Calculated properties

With r2SCAN+U, we obtain for CoMn2Ti3(PO4)6 [R3, no. 146] (remark: the magnetic order is undecided) a maximum on-site magnetic moment of 4.35 μ_B, a magnetisation μ_0M of 0.34 T and an energy of the lowest non-ferromagnetic order relative to the ferromagnetic state of -1 meV per magnetic atom. Calculations on La2FeAlO6 [R-3, no. 148] with hybrid DFT (HSE06) yield a maximum on-site magnetic moment of 4.03 μ_B, a magnetisation μ_0M of 0.00 T and an energy of the lowest non-ferromagnetic order relative to the ferromagnetic state of -9 meV per magnetic atom. Calculations on NdNiB [P4/nmm, no. 129] with r2SCAN+rVV10 (remark: 4f moments left out; the magnetic order is undecided) yield a maximum on-site magnetic moment of 0.24 μ_B, a magnetisation μ_0M of 0.00 T, a spin polarization ratio at the Fermi energy (absolute value) of 0.00 % and an energy of the lowest non-ferromagnetic order relative to the ferromagnetic state of -1 meV per magnetic atom. With DFT (r2SCAN), we obtain for CsTi24Ta6Ga9C18O6 [P-62m, no. 189] (remark: the magnetic order is undecided) a maximum on-site magnetic moment of 0.05 μ_B, a magnetisation μ_0M of 0.02 T and a spin polarization ratio at the Fermi energy (absolute value) of 28 %. Calculations on CrTi2N3 [P4/nmm, no. 129] with DFT (r2SCAN) yield a maximum on-site magnetic moment of 2.27 μ_B, a magnetisation μ_0M of 0.00 T, a spin polarization ratio at the Fermi energy (absolute value) of 0.00 % and an energy of the lowest non-ferromagnetic order relative to the ferromagnetic state of -48 meV per magnetic atom. Calculations on Co3CuGa4 [R3, no. 146] with r2SCAN+rVV10 yield a maximum on-site magnetic moment of 0.95 μ_B, a magnetisation μ_0M of 0.29 T, a spin polarization ratio at the Fermi energy (absolute value) of 45 % and an energy of the lowest non-ferromagnetic order relative to the ferromagnetic state of 11 meV per magnetic atom. Calculations on Ta6WFe6 [R-3m] with DFT (r2SCAN) yield a maximum on-site magnetic moment of 2.32 μ_B, a magnetisation μ_0M of 0.00 T, a spin polarization ratio at the Fermi energy (absolute value) of 0.00 % and an energy of the lowest non-ferromagnetic order relative to the ferromagnetic state of -50 meV per magnetic atom. Calculations on NiVO4 [C2/c] with r2SCAN+U (remark: the magnetic order is undecided) yield a maximum on-site magnetic moment of 1.07 μ_B, a magnetisation μ_0M of 0.17 T and an energy of the lowest non-ferromagnetic order relative to the ferromagnetic state of 1 meV per magnetic atom. Calculations on La4Ni3Ir [P-3m1, no. 164] with DFT (r2SCAN) yield a maximum on-site magnetic moment of 0.42 μ_B, a magnetisation μ_0M of 0.00 T and a spin polarization ratio at the Fermi energy (absolute value) of 2 %. With r2SCAN+rVV10, we obtain for YScSb [P4/nmm, no. 129] (remark: the magnetic order is undecided) a maximum on-site magnetic moment of 0.29 μ_B, a magnetisation μ_0M of 0.05 T, a spin polarization ratio at the Fermi energy (absolute value) of 24 % and an energy of the lowest non-ferromagnetic order relative to the ferromagnetic state of 1 meV per magnetic atom. Calculations on CrMnPt2 [P4/mmm, no. 123] with DFT (r2SCAN) yield a maximum on-site magnetic moment of 3.91 μ_B, a magnetisation μ_0M of 0.15 T, a spin polarization ratio at the Fermi energy (absolute value) of 61 % and an energy of the lowest non-ferromagnetic order relative to the ferromagnetic state of -398 meV per magnetic atom. Calculations on Co4GeP3 [Pm] with DFT (r2SCAN) (remark: the magnetic order is undecided) yield a maximum on-site magnetic moment of 0.16 μ_B, a magnetisation μ_0M of 0.06 T, a spin polarization ratio at the Fermi energy (absolute value) of 45 % and an energy of the lowest non-ferromagnetic order relative to the ferromagnetic state of 1 meV per magnetic atom. With DFT (PBEsol), we obtain for U3Ni3Sb4 [I-43d] a maximum on-site magnetic moment of 1.82 μ_B, a magnetisation μ_0M of 0.35 T, a spin polarization ratio at the Fermi energy (absolute value) of 100 % and an energy of the lowest non-ferromagnetic order relative to the ferromagnetic state of 34 meV per magnetic atom. Calculations on NaTcO2 [R-3m, no. 166] with DFT (r2SCAN) (remark: the magnetic order is undecided) yield a maximum on-site magnetic moment of 1.32 μ_B, a magnetisation μ_0M of 0.53 T, a spin polarization ratio at the Fermi energy (absolute value) of 100 % and an energy of the lowest non-ferromagnetic order relative to the ferromagnetic state of 1 meV per magnetic atom. With DFT (r2SCAN), we obtain for EuIn2Ga8HfF36 [C2, no. 5] (remark: the magnetic order is undecided) a maximum on-site magnetic moment of 6.44 μ_B, a magnetisation μ_0M of 0.12 T, a spin polarization ratio at the Fermi energy (absolute value) of 74 % and an energy of the lowest non-ferromagnetic order relative to the ferromagnetic state of 0.0 meV per magnetic atom. Calculations on Ru2Re3O12 [Cmm2, no. 35] with DFT (r2SCAN) (remark: the magnetic order is undecided) yield a maximum on-site magnetic moment of 0.74 μ_B, a magnetisation μ_0M of 0.07 T and a spin polarization ratio at the Fermi energy (absolute value) of 19 %. Calculations on Sc6TaTe7I7 [P-3, no. 147] with r2SCAN+D4 (remark: the magnetic order is undecided) yield a maximum on-site magnetic moment of 1.07 μ_B, a magnetisation μ_0M of 0.03 T and an energy of the lowest non-ferromagnetic order relative to the ferromagnetic state of 0.0 meV per magnetic atom. Calculations on Sc3CoC4 [Immm, no. 71] with DFT (r2SCAN) yield a maximum on-site magnetic moment of 0.59 μ_B, a magnetisation μ_0M of 0.00 T, a spin polarization ratio at the Fermi energy (absolute value) of 0.00 % and an energy of the lowest non-ferromagnetic order relative to the ferromagnetic state of -6 meV per magnetic atom. Calculations on Mn2Ti3SnO12 [P21, no. 4] with r2SCAN+U (remark: the magnetic order is undecided) yield a maximum on-site magnetic moment of 2.59 μ_B, a magnetisation μ_0M of 0.38 T and an energy of the lowest non-ferromagnetic order relative to the ferromagnetic state of 0.0 meV per magnetic atom. Calculations on Fe6CoGe [P4/mmm, no. 123] with DFT (r2SCAN) yield a maximum on-site magnetic moment of 2.79 μ_B, a magnetisation μ_0M of 2.18 T, a spin polarization ratio at the Fermi energy (absolute value) of 43 % and an energy of the lowest non-ferromagnetic order relative to the ferromagnetic state of 74 meV per magnetic atom. With r2SCAN+rVV10, we obtain for LiMgMnIn14As16 [Fmm2, no. 42] a maximum on-site magnetic moment of 4.00 μ_B, a magnetisation μ_0M of 0.05 T, a spin polarization ratio at the Fermi energy (absolute value) of 62 % and an energy of the lowest non-ferromagnetic order relative to the ferromagnetic state of 45 meV per magnetic atom. With DFT (r2SCAN), we obtain for GdScO2 [R-3m, no. 166] a maximum on-site magnetic moment of 6.89 μ_B, a magnetisation μ_0M of 0.00 T and an energy of the lowest non-ferromagnetic order relative to the ferromagnetic state of -75 meV per magnetic atom. Calculations on BaTaO3 [Pn-3, no. 201] with DFT (r2SCAN) (remark: the magnetic order is undecided) yield a maximum on-site magnetic moment of 0.07 μ_B, a magnetisation μ_0M of 0.05 T and a spin polarization ratio at the Fermi energy (absolute value) of 99 %. With r2SCAN+rVV10, we obtain for YBi22MoAs8Se24 [P1, no. 1] a maximum on-site magnetic moment of 2.05 μ_B, a magnetisation μ_0M of 0.02 T and an energy of the lowest non-ferromagnetic order relative to the ferromagnetic state of 1 meV per magnetic atom.